DFT results

[PBEsol] Cs3RbTl2In2Te4 (Pm) (remark: doubtful: two programs disagree under PBEsol): effective mass of electrons = 0.87 m_0